Computed values

With r2SCAN, we obtain for CdIn2GeN4 [Pnma] an electronic permittivity by r2SCAN of 7.12.
With r2SCAN, we obtain for HgZn2AsI3 [Pmm2, no. 25] an electronic permittivity by r2SCAN of 6.09.
Calculations on SrCaTa3NbSi8O28 [P1] with r2SCAN yield an electronic permittivity by r2SCAN of 3.07.
With r2SCAN, we obtain for Ca3Ti2O7 [Pbcn, no. 60] an electronic permittivity by r2SCAN of 4.79.